Calculated properties

1. amorphous InGaZnO$_{4}$ generated with a cooling rate of 270 K/ps, O atom (bonded to 2 In and 1 Ga at 1.84 to 2.20 Å), pristine structure from quench run 1: LAK on r2SCAN geometries (remark: such values missed their lab check; a learned potential made the glass; the sign means little, as η is near 1) ¹⁷O QCC (C_Q) 5.44 MHz